Calculated properties

Q: What does MACE-MPA-0 (machine-learned potential) give for Zr2O (Pnnm, orthorhombic) (remark: doubtful: it relaxed to a cell whose proportions differ from the given one's by over 8%)?
A: The V/N is 16.5 Å³/atom.

Q: What does PBEsol give for FeCo2Ge2 (Pmma, orthorhombic)?
A: The V/N is 12.3 Å³/atom.